## In2S2Te (space group I41md, #109), substitutional Br on the S site (Br(S)), 1 out of 12
SevenNet-l3i5+D3(BJ) (machine-learned potential) results
substitution energy E_sub: -0.07 eV

## K4BeAs2 (space group R-3m, #166), substitutional Se on the As site (Se(As)), 1 out of 8
PET-OMAD-S (machine-learned potential) results
substitution energy E_sub: -1.26 eV

## InGa3As2Sb2 (space group C2), Al substituting for Ga (site 2 of 2), 1 in 12
MACE-MPA-0 (machine-learned potential) results
substitution energy E_sub: -0.14 eV

## Sc3GaAl2N6 (space group P3m1), C substituting for N (site 6 of 6), 1 in 18
GGA-PBEsol results
substitution energy E_sub: 4.02 eV

## Pb5SnS3Se3 (space group Pmm2), N substituting for S (site 1 of 3), 1 in 12
GGA-PBEsol results
remark: doubtful
substitution energy E_sub: 3.06 eV

## MnTe2 (space group P-3m1, #164), substitutional Al on the Mn site (Al(Mn)), 1 out of 9
PET-OMat-S (machine-learned potential) results
remark: doubtful: it includes the strain energy of another functional's geometry
substitution energy E_sub: -0.17 eV

## InSbF6 (space group C2/m, #12), substitutional Ti on the In site (Ti(In)), 1 out of 4
r²SCAN results
remark: doubtful: the cells may differ in a second way, such as a distortion that only some of them made, so their differences needn't come from the stated change
substitution energy E_sub: -3.55 eV

## Pd4Ag3Cu (space group C2/m, #12), substitutional Cd on the Pd site (Cd(Pd)), 1 out of 16
SevenNet-0 (machine-learned potential) results
substitution energy E_sub: -0.49 eV

## Sr2Au4CuSi3 (space group P-4m2, #115), substitutional Ag on the Au site (Ag(Au)) (site 2 of 3), 1 out of 12
GGA-PBEsol results
remark: doubtful: it relaxed to a cell whose proportions differ from the given one's by over 8%
substitution energy E_sub: 0.48 eV

## AuAgSn4 (space group C2/m), As substituting for Sn, 1 in 16
r2SCAN+rVV10 results
substitution energy E_sub: 0.25 eV

## Sc4Si3 (space group I-43d, #220), substitutional C on the Si site (C(Si)), 1 out of 12
rev-vdW-DF2 results
remark: doubtful: it includes the strain energy of another functional's geometry
substitution energy E_sub: 1.50 eV

## RaI4 (space group P-1, #2), substitutional S on the I site (S(I)) (site 2 of 4), 1 out of 24
r²SCAN results
substitution energy E_sub: 1.62 eV

## 4H-NbSe2, substitutional Na on the Nb site (Na(Nb)) (site 1 of 3), 1 out of 16
r2SCAN+D3(BJ) results
remark: doubtful: the cells may differ in a second way, such as a distortion that only some of them made, so their differences needn't come from the stated change
substitution energy E_sub: 2.82 eV

## Ti4VAl2C3 (space group R3m, #160), substitutional Si on the C site (Si(C)) (site 2 of 3), 1 out of 12
BEEF-vdW results
remark: doubtful: it includes the strain energy of another functional's geometry
substitution energy E_sub: 3.76 eV

## SrIrZn2 (space group R3m, #160), substitutional Mn on the Ir site (Mn(Ir)), 1 out of 8
GGA-PBEsol results
substitution energy E_sub: 1.53 eV

## In2AlTe4 (space group I-42m, #121), substitutional Zn on the In site (Zn(In)), 1 out of 8
r²SCAN results
substitution energy E_sub: -0.61 eV

## BaAg3Sn (space group I4mm, #107), substitutional Zn on the Ag site (Zn(Ag)) (5-fold site), 1 out of 15
r²SCAN results
substitution energy E_sub: -0.25 eV

## CdHg2Se2Te (space group Cm, #8), substitutional S on the Te site (S(Te)), 1 out of 6
HSE06 results
substitution energy E_sub: -0.04 eV

## LaPd2GeSb (space group Cmme), Pb substituting for Ge, 1 in 6
TM results
remark: doubtful: it includes the strain energy of another functional's geometry
substitution energy E_sub: 1.13 eV

## In5P2AsSb2 (space group I-4m2, #119), substitutional Pb on the In site (Pb(In)) (next to 2 P and 2 Sb), 1 out of 25
r2SCAN+rVV10 results
remark: doubtful: the k-mesh, or the interpolation on it, may be too coarse
substitution energy E_sub: 1.18 eV

## NbW2MoS8 (space group P1), Cr substituting for W (site 1 of 2), 1 in 6
HSE06+D3(BJ) results
remark: doubtful: it includes the strain energy of another functional's geometry
substitution energy E_sub: 1.65 eV

## InSb-IV (space group Cmcm, #63), substitutional S on the Sb site (S(Sb)) (6-fold site), 1 out of 12
PET-OMAD-S (machine-learned potential) results
substitution energy E_sub: -0.74 eV

## Sc2ZrAlC (space group P4/mmm), P substituting for C, 1 in 6
GGA-PBEsol results
substitution energy E_sub: 0.33 eV

## ordered Sc0.6Al0.4N (space group R-3m, #166), substitutional C on the N site (C(N)) (site 3 of 3), 1 out of 20
TPSS results
remark: doubtful: it includes the strain energy of another functional's geometry
substitution energy E_sub: 3.82 eV

## ordered Sn0.2Ge0.8 (space group Cm, #8), substitutional Al on the Sn site (Al(Sn)) (site 1 of 2), 1 out of 6
HSE06 results
substitution energy E_sub: 0.14 eV

## MoAl4 (space group Cm), Pt substituting for Mo (10-fold site), 1 in 6
PET-OMAD-S (machine-learned potential) results
substitution energy E_sub: -0.86 eV

## FeCoAl2 (space group P4/mmm, #123), substitutional Ga on the Co site (Ga(Co)), 1 out of 8
GGA-PBEsol results
substitution energy E_sub: 1.28 eV

## Ir5Rh3 (space group Cmmm, #65), substitutional Pt on the Rh site (Pt(Rh)) (next to 10 Ir and 2 Rh), 1 out of 12
GGA-PBEsol results
substitution energy E_sub: 0.30 eV

## TiO2-II (space group Pbcn), Re substituting for Ti, 1 in 8
r2SCAN+rVV10 results
substitution energy E_sub: 5.79 eV

## Sb4Te3 (space group C2/m, #12), substitutional Sn on the Sb site (Sn(Sb)) (site 4 of 4), 1 out of 24
BEEF-vdW results
substitution energy E_sub: -0.31 eV

## 9R-BaRuO3 (space group R-3m, #166), substitutional Ag on the Ru site (Ag(Ru)) (site 2 of 2), 1 out of 6
HSE06 results
remark: doubtful: it includes the strain energy of another functional's geometry
substitution energy E_sub: 4.24 eV

## Hf3Zr2Ge3 (space group P63/mcm), Ta substituting for Zr, 1 in 8
GGA-PBEsol results
substitution energy E_sub: 0.57 eV